Simulation summary

MgAl2HfO6 (Pmma), Pmma order with 67% unlike pairs
functional: MACE-MPA-0 (machine-learned potential)
max. Γ phonon freq. (computed cell): 752.3 cm^-1
ΔE relative to the Imm2 configuration: 11.09 meV/atom

In4Ga4SSe7 (P3m1)
functional: DFT (r2SCAN)
conduction-band effective mass: 0.12 m₀